DFT results

HSE06 gives the (100) surface of AlNbO4 (space group P21) (14.6 Å film) an EA of 4.6 eV.
r2SCAN+D3(BJ) predicts that a 2D sheet of ordered In0.5Ga0.5Se (space group Cm) (number of layers: 1) (remark: doubtful) has an EA of 4.1 eV.
HSE06 predicts that the AlPO4 (0 0 1) surface (space group P21) (thickness t = 9.0 Å) has an EA of 3.7 eV.
PBE+D3(BJ) gives the (100) surface of InGa2N3 (space group Cmc21) (5.0 Å film) an EA of 4.7 eV.
HSEsol predicts that a film with its surfaces parallel to the (101) planes of Sc2BiO4Br (~7 Å thick, indexed on the ordered crystal's axes, outermost O replaced by Se) has an EA of 3.4 eV.
PBEsol predicts that the (010) surface of CdZnSSe (space group Pmc21) (14.1 Å film) has an EA of 4.3 eV.
PBE+D4 predicts that a sheet of BiSbS3 (space group Cm) (2 layers) (remark: doubtful) has an EA of 5.3 eV.
LDA gives a 2D sheet of ordered Sn0.5Ge0.5F2 (space group P21) (2-layer stack) an EA of 2.9 eV.
PBE+D4 gives the BiCuSeO (1 0 0) surface (space group P4/nmm) (thickness t = 3.9 Å) an EA of 3.2 eV.
PBE gives the Cs2SnI6 double perovskite (1 1 1) surface (thickness t = 13.3 Å) an EA of 5.0 eV.
PBE predicts that the zinc-blende AlP (1 1 0) surface (thickness t = 11.7 Å) has an EA of 4.4 eV.
r2SCAN predicts that the Cd2HgS2Te (11-20) surface (space group P3m1) (thickness t = 8.6 Å) has an EA of 4.3 eV.
r2SCAN predicts that the InGaAl2P4 (0 1 0) surface (space group Cm) (thickness t = 9.8 Å) has an EA of 4.4 eV.
r2SCAN gives the In2GaAlSb4 (0 1 0) surface (space group Cm) (thickness t = 9.1 Å) an EA of 3.9 eV.
PBE gives the (100) surface of tetragonal WO3 (space group P4/ncc) (13.2 Å film) an EA of 7.4 eV. Experiment gives WO3 (P21/c) an electron affinity of 6.4 eV.
HSE06@PBE gives the B1 MgS (0 0 1) surface (thickness t = 7.8 Å) an EA of 2.5 eV.